First-principles data

r²SCAN run on NdLiS2 (C2/m) finished: atomic volume = 23 Å³/atom
GGA-PBEsol run on SmNiBi (F-43m) finished: atomic volume = 23 Å³/atom